Si(100)-(2×1), with one Cl on each dimer atom, recoil ejection of Cl from the surface, kick 50° from the outward normal at a random open azimuth to the Cl atom, which has 1 Cl-Si bond to the surface and is outermost, 1.18 nm² cell at 0 K by r2SCAN molecular dynamics (remark: this method missed its lab check on differences between elements' cohesive energies; from the kinematics of one elastic head-on hit from behind, so not a sputtering threshold) => He ion energy at which the maximum energy transfer equals the threshold recoil energy 15.6 eV, Ne ion energy at which the maximum energy transfer equals the threshold recoil energy 6.17 eV, Ar ion energy at which the maximum energy transfer equals the threshold recoil energy 5.72 eV, Kr ion energy at which the maximum energy transfer equals the threshold recoil energy 6.82 eV, Xe ion energy at which the maximum energy transfer equals the threshold recoil energy 8.51 eV, electron beam energy at the knock-on threshold 85.0 keV